Calculated properties

1. rhodium silicide [P2₁3, cubic], freestanding [110]-oriented nanowire, 1.07 nm in diameter,, 46 atoms/cell, cell formula Rh₂₃Si₂₃, 300 K, I ∥ wire axis: PBEsol on rescaled r²SCAN geometries (remark: not checked against measurements) ballistic conductance 1.66 G₀, ballistic conductance per cross-sectional area 0.145 ×10¹⁵ S/m², ratio to the bulk's ballistic conductance per area 1.44, ratio to the bulk's conductivity (at the same constant relaxation time) 0.696
2. tantalum metal [Im-3m, cubic], freestanding [110]-oriented nanowire, 1.33 nm in diameter,, periodic cell of 36 atoms, current parallel to the wire, at 300 K: PBEsol on rescaled r²SCAN geometries (remark: not checked against measurements; functionals differ widely on its moments; the k-mesh may miscount a channel) ballistic conductance 11.5 G₀, ballistic conductance per cross-sectional area 0.648 ×10¹⁵ S/m², ratio to the bulk's ballistic conductance per area 0.362, ratio to the bulk's conductivity (at the same constant relaxation time) 0.125
3. TiAl [P4/mmm], free-standing 0.78 nm diameter [001] nanowire, indices of the four-atom cell, 12 atoms per repeat, as Al6Ti6, 300 K, current along the wire: r2SCAN meta-GGA (remark: not checked against measurements; magnetic here, unlike the bulk, perhaps spuriously) ballistic conductance (Fermi level shifted by -0.2 eV) 3.85 G₀, ballistic conductance (Fermi level shifted by -0.1 eV) 2.02 G₀, ballistic conductance (Fermi level shifted by +0.1 eV) 3.05 G₀, ballistic conductance (Fermi level shifted by +0.2 eV) 4.52 G₀
4. niobium arsenide [I4₁md, tetragonal], freestanding [110]-oriented nanowire, 0.8 nm in diameter,, 14 atoms/cell, cell formula Nb₇As₇, 300 K, I ∥ wire axis: PBEsol + non-self-consistent spin-orbit coupling on rescaled r²SCAN geometries (remark: not checked against measurements; partly reconstructed from the ideal cut) ballistic conductance 2.16 G₀, ballistic conductance per cross-sectional area 0.336 ×10¹⁵ S/m², ratio to the bulk's ballistic conductance per area 6.43, ratio to the bulk's conductivity (at the same constant relaxation time) 4.54
5. PtAl [P2₁3, cubic], freestanding [111]-oriented nanowire, 1.09 nm in diameter,, 54 atoms/cell, cell formula Al₂₇Pt₂₇, 300 K, I ∥ wire axis: RPBE on rescaled r²SCAN geometries (remark: not checked against measurements; partly reconstructed from the ideal cut; the k-mesh may miscount a channel) ballistic conductance 3.03 G₀, ballistic conductance per cross-sectional area 0.247 ×10¹⁵ S/m², ratio to the bulk's ballistic conductance per area 1.06, ratio to the bulk's conductivity (at the same constant relaxation time) 0.369
6. tantalum arsenide [I4₁md, tetragonal], freestanding [110]-oriented nanowire, 0.6 nm in diameter,, 8 atoms/cell, cell formula Ta₄As₄, 300 K, I ∥ wire axis: r2SCAN meta-GGA (remark: not checked against measurements; partly reconstructed from the ideal cut) ballistic conductance (Fermi level shifted by -0.2 eV) 2.97 G₀, ballistic conductance (Fermi level shifted by -0.1 eV) 3.00 G₀, ballistic conductance (Fermi level shifted by +0.1 eV) 3.00 G₀, ballistic conductance (Fermi level shifted by +0.2 eV) 2.98 G₀
7. gold [Fm-3m, cubic], freestanding [100]-oriented nanowire, 1.56 nm in diameter,, periodic cell of 45 atoms, current parallel to the wire, at 300 K: r2SCAN meta-GGA (remark: not checked against measurements) ballistic conductance 16.9 G₀, ballistic conductance per cross-sectional area 0.685 ×10¹⁵ S/m², ratio to the bulk's ballistic conductance per area 0.790, ratio to the bulk's conductivity (at the same constant relaxation time) 0.686
8. nickel monoaluminide [Pm-3m, cubic], freestanding [110]-oriented nanowire, 0.86 nm in diameter,, 20 atoms/cell, cell formula Al₁₀Ni₁₀, 300 K, I ∥ wire axis: RPBE on rescaled r²SCAN geometries (remark: not checked against measurements) ballistic conductance 6.01 G₀, ballistic conductance per cross-sectional area 0.775 ×10¹⁵ S/m², ratio to the bulk's ballistic conductance per area 0.778, ratio to the bulk's conductivity (at the same constant relaxation time) 0.478